Calculated properties

rubidium potassium phosphide (RbKP<sub>3</sub>) (Fmmm, orthorhombic) was studied in r²SCAN+rVV10, where its energy above hull equals 0.0 meV/atom, its cohesive energy equals 3.04 eV/atom and its density equals 2.43 g/cm³.